{"formula": "monoclinic BiAu2In", "sg": "Pm", "case": "at 8 gigapascals", "xc": "HSE06", "remark": "doubtful: it relaxed to a cell whose proportions differ from the given one's by over 8%", "calculated band gap [eV]": 0.0}